Computed values

Ag2Au6Ga2Sb [Cm] / MACE-MPA-0 (machine-learned potential) / bulk elastic modulus 81 GPa
Ca₂CdSbBi [#36] / PET-OMat-S (machine-learned potential) / bulk elastic modulus 33 GPa
Sc₄Sb₂PS [#65] / hybrid DFT (HSE06) / bulk elastic modulus 83 GPa
WRu2 [I41/amd] / MACE-MPA-0 (machine-learned potential) / bulk elastic modulus 315 GPa